Calculated properties

According to r2SCAN meta-GGA, Al2FeY6 [P-62m] has a magnetic moment of 0.1 μB/atom.